DFT results

Fe3Pt6Ni2Ag (space group C2/m, #12), +2.4% equibiaxial strain in (010), other strain components zero; PBE; mean density of states in a window of roughly ±0.4 eV centred on EF 0.943 states/eV per atom; spin polarization around the Fermi energy -52.93 %; max. atomic spin moment ms 3.263 μB; half-trace of the in-plane stress tensor (compression negative) 9.566 GPa
sodium carbide (space group I4_1/acd, #142), +2.25% (001) biaxial strain; HSE06@PBE; calculated lowest direct bandgap 4.810 eV
KMgLaMoO6 (space group F-43m, #216); HSE06@PBE; calculated energy gap 3.81 eV
Ge2C3 (space group R3m, #160); LDA; mean density of states in a window of roughly ±0.2 eV centred on EF 0.130 states/eV per atom
Ag6ZnSn (space group Pmm2, #25), at 10 GPa; PET-MAD-S 1.6 (machine-learned potential); mean atomic volume 16.1 Å³/atom
Cs3CuF5 (space group P4/mbm, #127), uniaxial strain ∥ [110]: +3%, transverse dimensions constant; r²SCAN; max. atomic spin moment ms 0.708 μB; E_strained − E_unstrained 1.642 meV atom⁻¹; uniaxial stress (tension positive) 1.121 GPa
Mg2LaNbO6 (space group C2/m, #12); PBE; mean atomic volume 13.7 Å³/atom
In2GaAsSb2 (space group P3m1, #156), -1% strain applied along the [1-100] axis; PET-OMat-S (machine-learned potential) (remark: without LO-TO splitting); maximum zone-center phonon frequency (no LO-TO splitting) 199 1/cm
Si3CSn2 (space group P3m1, #156); PBE; ΔHf 0.68 eV atom⁻¹
FeGa2S4, sheet, +2.25% biaxial strain in its plane; PBE; work function φ 4.25 eV
Sr2Sn2Se3Te3 (space group Cm, #8), keeping the Ca2Sn2Se3Te3 lattice; PBEsol; average nearest-neighbor distance 2.808 Å; mean first-shell distance ⟨R⟩ for the Sr site 3.208 Å
GeSi5C6 (space group P3m1, #156), -3% strain applied along the [11-20] axis; HSE06@PBE; calculated energy gap 2.23 eV
LuIn2GaO6 (space group R3); MACE-MPA-0+D3(BJ) (machine-learned potential); mean atomic volume 12.2 Å³/atom
Al5P3As2 (space group I-4m2); rSCAN; mean atomic volume 21.4 Å³/atom
CdHgMn2S4 (space group P3m1, #156); optB88-vdW (remark: not the ground state); max. atomic spin moment ms 4.635 μB
Co2SSb2O (space group Pm, #6), +0.75% (010) biaxial strain; PET-OMAD-S (machine-learned potential); mean atomic volume 15.2 Å³/atom
Ag4PdNiSn2 (space group Pm), +2% biaxial strain in the (001) plane; PBEsol; a 5.142 Å; lattice parameter b 4.675 Å; c lattice constant 5.623 Å; density 10.25 g/cc; average nearest-neighbor distance 2.763 Å; min. Sn–1NN distance 2.710 Å
LiNiPtO4 (space group Pmc21); PBE+U; ΔHf -1.34 eV atom⁻¹
YScTi2O7 (space group C2, #5), -1% strain applied along the [100] axis; SevenNet-l3i5 (machine-learned potential); E_strained − E_unstrained 0.538 meV atom⁻¹; uniaxial stress (tension positive) -1.216 GPa
Hf4Ti2C3N3 (space group Pm), +6.75% shear strain between [001] and [010]; PBE; mean density of states in a window of roughly ±0.4 eV centred on EF 0.269 states/eV per atom; E_strained − E_unstrained 29.75 meV atom⁻¹; shearing stress (τ) 12.23 GPa
ZrGeSb (space group P4/nmm, #129), +4.5% shear, axes [100] and [001]; PBEsol; mean density of states in a window of roughly ±0.2 eV centred on EF 0.349 states/eV per atom; E_strained − E_unstrained 10.77 meV atom⁻¹; shearing stress (τ) 3.802 GPa
Mn5Ga3 (space group P63/mcm); WC; mean density of states in a window of roughly ±0.4 eV centred on EF 0.783 states/eV per atom; spin polarization around the Fermi energy -18.62 %; max. atomic spin moment ms 3.196 μB
Fe3Pt2Ni (space group P4/mmm); PBEsol (remark: not the ground state); density 13.33 g/cc; average nearest-neighbor distance 2.490 Å; a 3.108 Å; c lattice constant 7.949 Å; avg. NN distance at the Pt site (14 neighbors) 2.761 Å
Tc2Al (space group I4/mmm, #139), uniaxial strain ∥ [001]: -2.25%, transverse dimensions constant; PET-OMAD-S (machine-learned potential); minimum optical phonon frequency ω_min at the Γ point (imaginary modes negative) 274.2 1/cm